{"compound": "TiNb4Zn", "space_group": "P4/mmm, no. 123", "method": "DFT-r2SCAN", "states at the Fermi level [per eV per atom]": 1.28}
{"compound": "Ti3CrMn4", "space_group": "P4/mmm, no. 123", "method": "DFT-r2SCAN", "states at the Fermi level [per eV per atom]": 0.76}
{"compound": "V2MoCr3", "space_group": "Cmmm, no. 65", "method": "DFT-r2SCAN", "states at the Fermi level [per eV per atom]": 0.71}
{"compound": "Ba2LaAg2TaO8", "space_group": "P4/mmm, no. 123", "method": "DFT-r2SCAN", "states at the Fermi level [per eV per atom]": 0.11}
{"compound": "MgPd14Bi", "space_group": "P4/mmm", "method": "DFT-r2SCAN", "states at the Fermi level [per eV per atom]": 1.10}
{"compound": "La4AuAsSe2", "space_group": "P2/m", "method": "r²SCAN+rVV10", "states at the Fermi level [per eV per atom]": 0.69}
{"compound": "LaY8", "space_group": "Fmm2, no. 42", "method": "DFT-r2SCAN", "states at the Fermi level [per eV per atom]": 0.98}
{"compound": "Y3Cu4Si2", "space_group": "P-62m", "method": "DFT-r2SCAN", "states at the Fermi level [per eV per atom]": 0.48}
{"compound": "PrCoGa", "space_group": "Pnma, no. 62", "method": "DFT-r2SCAN", "states at the Fermi level [per eV per atom]": 0.55}
{"compound": "HfCu9In2", "space_group": "R-3m, no. 166", "method": "DFT-r2SCAN", "states at the Fermi level [per eV per atom]": 0.50}
{"compound": "SrTl2", "space_group": "P6_3/mmc, no. 194", "method": "DFT-r2SCAN", "states at the Fermi level [per eV per atom]": 0.18}
{"compound": "Sr2Mg15Ag2", "space_group": "R-3m, no. 166", "method": "DFT-r2SCAN", "states at the Fermi level [per eV per atom]": 0.46}
{"compound": "Lu2Mn12P7", "space_group": "P-6", "method": "DFT-r2SCAN", "states at the Fermi level [per eV per atom]": 0.55}
{"compound": "Y2PdSi2", "space_group": "C2/m, no. 12", "method": "DFT-r2SCAN", "states at the Fermi level [per eV per atom]": 0.39}
{"compound": "BaRu2Ga2C", "space_group": "P4/mmm", "method": "DFT-r2SCAN", "states at the Fermi level [per eV per atom]": 0.26}
{"compound": "RaZnAm2S5", "space_group": "I4/mcm, no. 140", "method": "DFT-r2SCAN", "states at the Fermi level [per eV per atom]": 0.62}
{"compound": "Ca4AuInPb2", "space_group": "R-3m", "method": "DFT-r2SCAN", "states at the Fermi level [per eV per atom]": 0.12}
{"compound": "MgZn2Ga", "space_group": "P4/mmm, no. 123", "method": "DFT-r2SCAN", "states at the Fermi level [per eV per atom]": 0.29}
{"compound": "Ca4CuZn", "space_group": "P4/mmm, no. 123", "method": "DFT-r2SCAN", "states at the Fermi level [per eV per atom]": 0.74}
{"compound": "Ti3PtN", "space_group": "Cmcm", "method": "DFT-r2SCAN", "states at the Fermi level [per eV per atom]": 0.65}
{"compound": "Rh2AgB", "space_group": "P-3m1, no. 164", "method": "DFT-r2SCAN", "states at the Fermi level [per eV per atom]": 0.45}
{"compound": "La3Au2Al7", "space_group": "R-3m, no. 166", "method": "DFT-r2SCAN", "states at the Fermi level [per eV per atom]": 0.44}
{"compound": "SrRh4Si3", "space_group": "P4/mmm, no. 123", "method": "DFT-r2SCAN", "states at the Fermi level [per eV per atom]": 0.34}
{"compound": "Y4Rh3Ge", "space_group": "Pmm2, no. 25", "method": "DFT-r2SCAN", "states at the Fermi level [per eV per atom]": 0.48}